Computed values

We ran r2SCAN0 on SrB$_{2}$O$_{4}$ in Pccn, orthorhombic and found that its formation energy is -2.95 eV per atom. We ran r2SCAN+rVV10 on the MgCdS$_{2}$ (11$\bar{2}$0) surface in R3m, rhombohedral and found that its ionization energy is 6.38 eV. When CuAsTe$_{2}$ in Pnma, orthorhombic is calculated with r2SCAN+rVV10, the shear modulus is 18 GPa and the Young's modulus is 47 GPa. We ran HSE06 on K$_{2}$InGaSn$_{4}$ in Cc, monoclinic and found that its calculated least direct gap is 1.15 eV. We ran r2SCAN on ZrTaB$_{4}$ in R$\bar{3}$m, rhombohedral and found that its bulk modulus is 266 GPa. When Fe$_{2}$GeN$_{3}$ in Cmc2$_{1}$, orthorhombic is calculated with r2SCAN, the volume is 11.3 Å³ per atom. We ran r2SCAN+rVV10 on MoAsSe$_{2}$ in P3, trigonal and found that its magnetic moment is 0.00 μB per atom. When Rb$_{2}$WO$_{2}$F$_{4}$ in Cm, monoclinic (temperature: 300) is calculated with Boltzmann equation in r2SCAN, the mean lattice thermal conductivity in r2SCAN at 300 K is 0.70 W/(m K), the lattice thermal conductivity in its worst direction at 300 K by the Boltzmann equation in r2SCAN is 0.62 W/(m K), the ratio of the best direction's lattice thermal conductivity to the worst's at 300 K by the Boltzmann equation in r2SCAN is 1.18, the mean width of the phonons, as a share of their frequency, at 300 K by the Boltzmann equation in r2SCAN is 7.20 % and the share of the lattice thermal conductivity that is tunnelling between modes at 300 K by the Boltzmann equation in r2SCAN is 25.00 %. We ran r2SCAN on the LuHfPt$_{2}$Sn$_{2}$ (102) surface in I$\bar{4}$2d, tetragonal and found that its surface energy is 1.58 J/m². We ran r2SCANh, of the electrons alone, at long wavelengths on BaSrZr$_{2}$SeS$_{5}$ in P2$_{1}$/m, monoclinic and found that its birefringence is 0.236 and its refractive index is 2.545. When the chalcopyrite MgSiAs$_{2}$ (110) surface is calculated with r2SCAN, the ionization energy is 5.47 eV. We ran r2SCAN on Sr2AuO3 in Immm and found that its formation energy is -2.08 eV per atom. When Pb$_{2}$Si$_{3}$O$_{6}$(TeO$_{3}$)$_{2}$ in P2$_{1}$3, cubic (temperature: 300) is calculated with r2SCAN, the lattice thermal conductivity in r2SCAN at 300 K in the best direction is 1.64 W/(m K), the mean lattice thermal conductivity with one isotope of each element at 300 K by the Boltzmann equation in r2SCAN is 1.64 W/(m K), the share of the heat-carrying phonons' scattering that is by four-phonon collisions at 300 K by the Boltzmann equation in r2SCAN is 9.0 %, the free path beyond which half of the heat is carried at 300 K by the Boltzmann equation in r2SCAN is 65.4 nm, the lattice thermal conductivity along a at 300 K by the Boltzmann equation in r2SCAN is 1.64 W/(m K) and the lattice thermal conductivity along b at 300 K by the Boltzmann equation in r2SCAN is 1.64 W/(m K). We ran PBEsol on Zr2CoAs2 in P63/mmc (remark: the magnetic order is undecided) and found that its largest atomic moment is 0.47 μB, its magnetisation is 0.07 T, its size of the spin polarisation at Fermi level is 29 % and its lead of parallel spins over the best other order is 1 meV per magnetic atom. When rutile MnO$_{2}$ (gap: HSE06, wavelength: 589, thickness: 500) is calculated with r2SCAN+U, the calculated Kane energy of the transition across the least direct gap is 0.00 eV. When Cs$_{2}$In$_{2}$Sb$_{2}$I in I4/mmm, tetragonal is calculated with r2SCAN+rVV10, the magnetic moment is 0.00 μB per atom. We ran r2SCAN on the Fe$_{2}$CoNi (101) surface in P4/mmm, tetragonal and found that its surface energy is 2.42 J/m². When MgSnSb$_{2}$ in I$\bar{4}$2d, tetragonal (carriers: electrons) is calculated with a model fitted to full electron-phonon transport (PBEsol, on bands fitted to HSE06's, with spin-orbit coupling), the best power factor with electrons, as a mean over directions, by a model fitted to full matrix elements is 27 μW/(cm K²). We ran r2SCAN on GaAl$_{4}$As$_{5}$ in I$\bar{4}$, tetragonal (temperature: 300) and found that its lattice thermal conductivity in its best direction at 300 K by the Boltzmann equation in r2SCAN is 46.82 W/(m K), its mean lattice thermal conductivity with one isotope of each element at 300 K by the Boltzmann equation in r2SCAN is 46.55 W/(m K), its share of the heat-carrying phonons' scattering that is by four-phonon collisions at 300 K by the Boltzmann equation in r2SCAN is 9.8 %, its free path beyond which half of the heat is carried at 300 K by the Boltzmann equation in r2SCAN is 408.7 nm, its lattice thermal conductivity along a at 300 K by the Boltzmann equation in r2SCAN is 46.82 W/(m K) and its lattice thermal conductivity along b at 300 K by the Boltzmann equation in r2SCAN is 46.82 W/(m K). We ran HSE06 on HfSnO$_{4}$ in P2/c, monoclinic and found that its calculated least direct gap is 5.25 eV and its calculated band gap with spin-orbit coupling is 5.21 eV. When CaPb$_{3}$Te$_{4}$ in Pm$\bar{3}$m, cubic is calculated with r2SCAN+rVV10, the volume is 33.8 Å³ per atom. We ran LDA on AgAuInSb in P3m1, trigonal and found that its magnetic moment is 0.00 μB per atom. We ran r2SCAN with the coupling to phonons on Cu$_{7}$Ge$_{2}$ in P$\bar{6}$2m, hexagonal and found that its Sommerfeld coefficient γ in r2SCAN is 6.79 mJ/(mol K²). We ran r2SCAN on K$_{14}$Cu$_{30}$Au$_{15}$ in P4/mmm, tetragonal and found that its calculated band gap is 0.00 eV.